First-principles data

Task: estimate the r2SCAN+D3(BJ) result for an aluminum substitutional on zinc (Al(Zn)) (next to 3 S and 1 Te) in Zn4SSeTe2 (space group R3m) (1 in 16) (remark: doubtful).
Answer: ΔE_sub 1.04 eV

Q: What does r²SCAN give for a germanium substitutional on indium (Ge(In)) in copper mercury indium sulfide CuHg2InS4 (space group Pmn21) (1 in 4)?
A: The ΔE_sub is 1.90 eV.

Task: estimate the r²SCAN result for a palladium substitutional on gold (Pd(Au)) in Mg2AuAg intermetallic (space group Fm-3m) (1 in 16) (remark: doubtful).
Answer: ΔE_sub -0.13 eV

Q: What does WC give for a molybdenum substitutional on niobium (Mo(Nb)) (site 5 of 7) in Nb13Pd3 intermetallic (space group Amm2) (1 in 26) (remark: doubtful: it includes the strain energy of another functional's geometry)?
A: The ΔE_sub is 0.17 eV.

Task: estimate the PET-MAD-S 1.6 (machine-learned potential) result for Pd substituting for Si in Ti3C2Si (space group P63/mmc) (1 in 8).
Answer: ΔE_sub 0.26 eV

Q: What does GGA-PBEsol give for a gallium substitutional on indium (Ga(In)) (site 1 of 2) in copper zinc indium sulfide CuZn3InS5 (space group P1) (1 in 4)?
A: The ΔE_sub is -0.34 eV.

Q: What does SOGGA11 give for a lead substitutional on tantalum (Pb(Ta)) in D022 TaPd3 (space group I4/mmm) (1 in 9) (remark: doubtful: it includes the strain energy of another functional's geometry)?
A: The ΔE_sub is 1.01 eV.

Task: estimate the r2SCAN+D3(BJ)-ATM result for Pt substituting for Si in ThSi2-type YSi2 (space group I41/amd) (1 in 20).
Answer: ΔE_sub -3.40 eV

Task: estimate the HSE result for a gallium substitutional on silicon (Ga(Si)) in ordered Ti5Ge1.5Si1.5 (space group P-62m) (1 in 6).
Answer: ΔE_sub 0.92 eV

Task: estimate the HSE result for Bi substituting for Sn in Ag2CuSnS4 (space group I-4) (1 in 4).
Answer: ΔE_sub 0.98 eV

Task: estimate the rev-vdW-DF2 result for Te substituting for Se (next to 4 Sr and 2 Y) in Sr4YSe5 (space group I4/m) (1 in 15).
Answer: ΔE_sub 0.74 eV

Task: estimate the vdW-DF2 result for a magnesium substitutional on sodium (Mg(Na)) in sodium trithiocarbonate (space group C2/c) (1 in 12) (remark: doubtful: it includes the strain energy of another functional's geometry).
Answer: ΔE_sub 0.52 eV

Q: What does PET-OMAD-S (machine-learned potential) give for a scandium substitutional on tungsten (Sc(W)) (next to 2 S and 4 Se) in W3ReSSe7 (space group P1) (1 in 6) (remark: doubtful: it includes the strain energy of another functional's geometry)?
A: The ΔE_sub is -0.77 eV.

Task: estimate the optB88-vdW result for an iridium substitutional on osmium (Ir(Os)) in OsSbTe (space group P21/c) (1 in 16) (remark: doubtful: it includes the strain energy of another functional's geometry).
Answer: ΔE_sub -0.40 eV

Task: estimate the SevenNet-l3i5 (machine-learned potential) result for a copper substitutional on tin (Cu(Sn)) in NaCl-type tin selenide (1 in 16).
Answer: ΔE_sub 0.50 eV

Q: What does PET-OMat-S (machine-learned potential) give for an iron substitutional on chromium (Fe(Cr)) in TaWCr2 intermetallic (space group Fm-3m) (1 in 16)?
A: The ΔE_sub is -0.01 eV.

Task: estimate the HSE result for a silicon substitutional on phosphorus (Si(P)) (site 2 of 3) in indium gallium phosphide In5GaP6 (space group P1) (1 in 18) (remark: doubtful: it includes the strain energy of another functional's geometry).
Answer: ΔE_sub 2.24 eV

Task: estimate the HSE result for a lead substitutional on bismuth (Pb(Bi)) in zinc bismuth oxide ZnBi2O4 (space group C2/m) (1 in 8) (remark: doubtful: it includes the strain energy of another functional's geometry).
Answer: ΔE_sub 1.79 eV

Task: estimate the HSE result for a niobium substitutional on vanadium (Nb(V)) in vanadium tungsten silicide VW2Si6 (space group I4/mmm) (1 in 4).
Answer: ΔE_sub 0.03 eV

Q: What does r2SCAN+SOC give for a lead substitutional on gallium (Pb(Ga)) in La4GaSn3 intermetallic (space group Pmm2) (1 in 4) (remark: doubtful: it includes the strain energy of another functional's geometry)?
A: The ΔE_sub is -0.29 eV.

Q: What does HSE give for an antimony substitutional on arsenic (Sb(As)) in Pd2AsTe (space group P21/c) (1 in 8) (remark: doubtful: it includes the strain energy of another functional's geometry)?
A: The ΔE_sub is -0.24 eV.

Task: estimate the r2SCAN-L result for a selenium substitutional on tellurium (Se(Te)) in gold niobium telluride Au3NbTe4 (space group P-43m) (1 in 16) (remark: doubtful: it includes the strain energy of another functional's geometry).
Answer: ΔE_sub -0.19 eV

Task: estimate the r²SCAN result for Zr substituting for Sc (14-fold site) in Sc5Ge3 (space group Fmmm) (1 in 20).
Answer: ΔE_sub 0.40 eV

Q: What does WC give for an indium substitutional on silver (In(Ag)) in MgLaAg2 intermetallic (space group P63/mmc) (1 in 16) (remark: doubtful: it includes the strain energy of another functional's geometry)?
A: The ΔE_sub is -0.23 eV.

Task: estimate the SevenNet-0+D3(BJ) (machine-learned potential) result for a germanium substitutional on phosphorus (Ge(P)) in AgIn3P2Te2 (space group P-4m2) (1 in 8).
Answer: ΔE_sub 0.55 eV

Task: estimate the r²SCAN result for P substituting for Se in Be4SeTe3 (space group P-4m2) (1 in 8) (remark: doubtful).
Answer: ΔE_sub 1.94 eV

Q: What does SevenNet-l3i5 (machine-learned potential) give for a copper substitutional on silver (Cu(Ag)) in NbAgIn2 intermetallic (space group P4/mmm) (1 in 8)?
A: The ΔE_sub is 0.14 eV.

Q: What does WC give for a cadmium substitutional on indium (Cd(In)) (next to 3 As and 1 P) in In2Ga3PAs4 (space group Cm) (1 in 6) (remark: doubtful: it includes the strain energy of another functional's geometry)?
A: The ΔE_sub is 0.69 eV.

Q: What does HSE give for a palladium substitutional on platinum (Pd(Pt)) in Ca3Pt2In3 intermetallic (space group P31m) (1 in 6)?
A: The ΔE_sub is 0.24 eV.

Task: estimate the GGA-PBEsol result for Nb substituting for Sc in ScCuIn (space group P63/mmc) (1 in 12).
Answer: ΔE_sub 1.18 eV

Q: What does PET-OMat-S (machine-learned potential) give for Ga substituting for Sn in CaSn2Br6 (space group C2/m) (1 in 6) (remark: doubtful: it includes the strain energy of another functional's geometry)?
A: The ΔE_sub is 0.91 eV.

Task: estimate the GGA-PBEsol result for a cobalt substitutional on iron (Co(Fe)) (8-fold site) in Fe5Al6 intermetallic (space group C2/m) (1 in 15).
Answer: ΔE_sub -0.62 eV